Zr₂CoIr₃In₂ (C222), (010) biaxial strain, ε = +3% by mBEEF => magnetic moment 0.17 μB/atom
TiCu₂Al (P4/mmm) by PBEsol => resistivity from phonons at 300 K (in the basal plane) 40.55 μΩ cm, resistivity from phonons at 300 K (along c) 15.83 μΩ cm, electron-phonon coupling constant λ 0.452, electrons' mean free path at 300 K 3.671 nm
CdMn4Se4Te (Cm), on the lattice of CdZn4Se4Te by PBEsol+DMFT => calculated band gap 1.65 eV
MgCdInBi (Pmmm), -0.8% axial strain in the [001] direction by HSE06 (remark: without LO-TO splitting) => highest zone-center phonon 169 cm-1
ordered CsK₀.₅Rb₀.₅Te (P4̄m2) by HSE03+SOC => calculated band gap 2.22 eV
Ca₆HfS₈ (Fm3̄m) by LDA => volume 22.5 Å³/atom
YScNi₂Al₄ (Amm2) by HSE06 (remark: doubtful: it includes the strain energy of another functional's geometry) => formation energy -0.71 eV/atom
tulameenite (FePt₂Cu) by HSE06 => lowest optical phonon at the zone centre (negative if imaginary) 73.68 cm⁻¹
MgNb₂Rh₃ (P4/mmm) by HISS (remark: without LO-TO splitting) => highest zone-center phonon 308 cm-1
ordered ZrS₁.₅Te₀.₅ (P3m1) by r2SCAN+rVV10 => lowest optical phonon at the zone centre (negative if imaginary) 26.28 cm⁻¹
K₂CuBi (Cmcm) by HSE06 => formation energy -0.32 eV/atom
AuAl (P6₃/mmc), constrained to the AuSn lattice by r2SCAN => resistivity times mean free path, ρλ (in the basal plane) 9.868 10⁻¹⁶ Ω m², resistivity times mean free path, ρλ (along c) 9.364 10⁻¹⁶ Ω m²